Computed values

When interstitial Cl in amorphous InGaZnO4 (charge -1, as a chloride ion, with Cl bonded to Zn at 2.39 Å, In at 2.70 Å, Zn at 2.71 Å, In at 2.83 Å) is calculated with r²SCAN (remark: a learned potential made the glass), the highest defect-mode frequency in the harmonic, fixed-host approximation is 269 cm-1 and the atoms-in-molecules (AIM) charge on that chlorine atom is -0.69 e.
When fluorine substituting for oxygen in amorphous indium gallium zinc oxide (In:Ga:Zn = 3:1:1) (charge -1, as a fluoride ion, with two electrons trapped near it, with F bonded to In at 2.25 Å, In at 2.30 Å, In at 2.39 Å) is calculated with r²SCAN (remark: a learned potential made the glass; in a larger cell the conduction band may take its electrons), the highest defect-mode frequency in the harmonic, fixed-host approximation is 290 cm-1 and the atoms-in-molecules (AIM) charge on that fluorine atom is -0.80 e.
We ran r²SCAN on Cl on O's site in amorphous In-Ga-Zn oxide (In:Ga:Zn = 5:1:6) (charge -1, as a chloride ion, with two electrons trapped near it, with Cl bonded to In at 2.67 Å, Zn at 2.73 Å, Zn at 2.75 Å, In at 2.76 Å, In at 2.81 Å) (remark: a learned potential made the glass; the ion has left its site, so it's more like an interstitial near a neutral vacancy; in a larger cell the conduction band may take its electrons) and found that its highest defect-mode frequency in the harmonic, fixed-host approximation is 254 cm-1 and its atoms-in-molecules (AIM) charge on that chlorine atom is -0.70 e.
When one F atom replacing one O atom in amorphous Ga-Zn oxide (Ga:Zn atomic ratio 1:1) (fluorine incorporated as fluoride, bridging two gallium atoms at 1.94 and 1.95 Å, defect charge +1) is calculated with r²SCAN (remark: a learned potential made the glass), the highest defect-mode frequency in the harmonic, fixed-host approximation is 413 cm-1 and the atoms-in-molecules (AIM) charge on that fluorine atom is -0.79 e.